First-principles data

Compound, Space group, Case, Method, ¹⁷O A_iso [MHz], A_dip(¹⁷O) (A∥ = A_iso + 2A_dip) [MHz], Electric quadrupole interaction constant eQV_zz/h of O-17 [MHz], Integrated spin magnetization in the atom's Voronoi volume [electrons]
alpha-quartz SiO2, P3221, "Re on Si's site, charge 0, spin 1/2, about C2 symmetry, nucleus: O with 2 Si at 1.61 to 1.62 Å, 3.47 Å from the atom with the most spin, mean of 2 alike", DD-PBE0 on HSE06 geometries, -0.39, -0.27, -5.59, 0.000